LDA run on Sn2Ge3 [#12], boron substitutional on germanium (BGe) (site 2 of 3), site fraction 1/18 finished: density of states N(E) averaged over approximately E_F ± 0.4 eV = 0.130 states/eV per atom